{"compound": "CsPbIF2", "space_group": "No. 123", "method": "SevenNet-l3i5 (machine-learned potential)", "arithmetic mean of the Voigt and Reuss shear moduli [GPa]": 11.46, "VRH Young's modulus [GPa]": 29.88, "C11 [GPa]": 50.93, "C12 [GPa]": 28.14, "C13 [GPa]": 7.32, "C33 [GPa]": 45.83}